First-principles data

Formula & Space group & Functional & Remark & Paramagnetic Curie–Weiss temperature [K] \\
\hline
MnSb$_{4}$O$_{6}$Cl$_{2}$ & P2$_{1}$2$_{1}$2$_{1}$, No. 19 & r2SCAN+U & - & -2.9 \\
CoAsO2Cl & P21/m & r2SCAN+U & - & -18 \\
CrRh2Pd & R-3m & r²SCAN & - & -1270 \\
Hf2Cr3Si & R-3m & r²SCAN & With all its spins parallel, the crystal lies 4.5 meV per spin above this order in r2SCAN, which is far less than in the model. So its spins don't follow the model, and none of these values can be relied on & -580 \\
Ba$_{2}$GdSbO$_{6}$ & R$\bar{3}$, No. 148 & r²SCAN & - & -1.4 \\
Fr$_{2}$RbCrF$_{6}$ & Fm$\bar{3}$m, No. 225 & r2SCAN+U & - & -0.56 \\
Fr$_{2}$MoOF$_{5}$ & I4mm, No. 107 & r2SCAN+U & - & -0.15 \\
V$_{3}$Co$_{3}$Pt$_{2}$ & Pmmm, No. 47 & r²SCAN & - & -764 \\